Computed values

Ga5As4Sb in Cm, (010) surface, 4.1 Å film / HSE06@PBE / computed E$_{g}$ 2.04 eV
ordered Mg$_{2}$Sn$_{0.5}$Si$_{0.5}$O$_{4}$ in #216 / HSE06@PBE / computed E$_{g}$ 4.98 eV
Nb$_{2}$VSn (010) in #40, 7.3 Å thick / DFT-LDA (remark: doubtful: it includes the strain energy of another functional's geometry) / surface formation energy 2.49 J/m²
Cd4SSe2Te in Pm, P substituting for Te, 1 in 4 / GGA-PBEsol / computed widest band gap in the vicinity of the Fermi level 0.326 eV / computed E$_{LUMO}$ − E$_{HOMO}$ 0.000 eV
GaP in C2/m, neutral Ga interstitial, under -1% of biaxial strain in the (11-20) plane, 36-atom cell, Ga-rich / GGA-PBE (remark: doubtful: it includes the strain energy of another functional's geometry) / formation enthalpy 3.26 eV
Ga$_{6}$P$_{2}$As$_{3}$Sb in #8 / GGA-PBE / volume 23.7 Å^3/atom
B1 lead selenide (001), 12.2 Å thick / RPBE (remark: doubtful: it includes the strain energy of another functional's geometry) / surface formation energy 0.07 J/m²
marcasite-type iron diphosphide in #58 / r²SCAN / lattice constant a 4.925 angstrom / lattice constant b 5.630 angstrom / c-axis lattice parameter 2.716 angstrom; vs expt.: a = 4.99 Å (oP6, on the paper's own axes)
ZrSn$_{2}$S$_{6}$, substitutional phosphorus on the sulfur site (next to 1 Sn and 2 Zr) in a sheet, doped with 8.33% phosphorus / r²SCAN / total magnetic moment per cell 1 Bohr magnetons / maximum site-projected spin moment 0.309 Bohr magnetons
iron cobalt telluride (FeCoTe2) in P-4m2, 2D form, thickness 1 layer / rev-vdW-DF2 (remark: doubtful) / energy of cleavage 0.45 J/m²
ordered SnS$_{1.5}$Se$_{0.5}$ in #8 / PBE0@PBE / computed minimum vertical band gap 2.600 eV
sodium bismuth fluoride (11$\bar{2}$0) in #166, 6.0 Å thick / r²SCAN / mean nearest-neighbour (NN) spacing 2.253 angstrom / height difference between the highest and lowest nuclei in the film 3.945 angstrom / shortest interatomic distance 2.192 angstrom
YScInN$_{3}$ in #44 / GGA-PBE / compression modulus 167 GPa
MnFeCoNi$_{5}$ in #123, neutral cobalt-on-nickel antisite (next to 4 Mn and 8 Ni), vs. pure elements, 32 atoms/cell / r²SCAN+rVV10 (remark: doubtful: it includes the strain energy of another functional's geometry) / formation enthalpy 0.28 eV
zinc blende indium antimonide (110) in #216, 4.6 Å thick / r²SCAN / electron affinity (EA) 3.71 eV; vs expt.: electron affinity 4.59 eV (single crystal, (110) face, photoelectric threshold minus gap)
HfNbN$_{2}$ in #164, substitutional bismuth on the niobium site, substitution level 1/8 / PET-OMat-S (machine-learned potential) / ΔE$_{sub}$ 5.75 eV